{"formula": "MoReSe4", "sg": "P-6m2", "xc": "PBE", "DOS near E_F (about ±0.2 eV) [states/eV per atom]": 0.556}
{"formula": "Ba2CoWO6", "sg": "Fm-3m", "xc": "PBEsol", "DOS near E_F (about ±0.2 eV) [states/eV per atom]": 0.463, "spin polarization around the Fermi energy [%]": -99.93, "G_VRH [GPa]": 63.36, "isotropic Young's modulus in the Voigt–Reuss–Hill (VRH) scheme [GPa]": 166.5, "elastic constant C11 [GPa]": 203.0, "elastic constant C12 [GPa]": 122.2}
{"formula": "AgNiAsCl", "sg": "R3m", "case": "(0001) plane strained biaxially by -0.8%", "xc": "PBEsol", "DOS near E_F (about ±0.2 eV) [states/eV per atom]": 0.565, "mean Fermi speed [10⁵ m/s]": 3.490, "strain energy [meV atom⁻¹]": 0.422, "average in-plane normal stress (+ tensile, − compressive) [GPa]": -0.564}
{"formula": "LiZrPt2", "sg": "Fm-3m", "case": "at 6 GPa", "xc": "PBE", "DOS near E_F (about ±0.2 eV) [states/eV per atom]": 0.464, "mean Fermi speed [10⁵ m/s]": 7.590}
{"formula": "ZnAl2GeO6", "sg": "P-6m2", "case": "at 1.5 GPa", "xc": "rev-vdW-DF2", "DOS near E_F (about ±0.2 eV) [states/eV per atom]": 0.083}
{"formula": "Ca2In3As3", "sg": "P4mm", "xc": "PBEsol", "DOS near E_F (about ±0.2 eV) [states/eV per atom]": 0.281}
{"formula": "Mo6PtAl", "sg": "Pm-3", "case": "+2% uniaxial deformation along [001], cell otherwise fixed", "xc": "PBE", "remark": "doubtful", "DOS near E_F (about ±0.2 eV) [states/eV per atom]": 0.627}
{"formula": "Mg2AgGe", "sg": "F-43m", "xc": "r2SCAN", "DOS near E_F (about ±0.2 eV) [states/eV per atom]": 0.448, "mean Fermi speed [10⁵ m/s]": 8.708}
{"formula": "GaAlPSb", "sg": "R3m", "case": "lattice fixed to that of GaAlAsSb", "xc": "PBEsol", "DOS near E_F (about ±0.2 eV) [states/eV per atom]": 0.047}
{"formula": "Ti2O3 (dititanium trioxide)", "sg": "R-3c", "case": "lattice fixed to that of In2O3", "xc": "PBEsol", "remark": "doubtful", "DOS near E_F (about ±0.2 eV) [states/eV per atom]": 0.174}
{"formula": "CrMoN2", "sg": "P63/mmc", "case": "+3.6% biaxial strain in the (0001) plane, other dimensions held", "xc": "LDA (VWN)", "DOS near E_F (about ±0.2 eV) [states/eV per atom]": 0.695}
{"formula": "AuCu I", "case": "+2% biaxial (001) strain at constant perpendicular cell length", "xc": "revPBE+D3(BJ)", "DOS near E_F (about ±0.2 eV) [states/eV per atom]": 0.317, "mean Fermi speed [10⁵ m/s]": 11.36}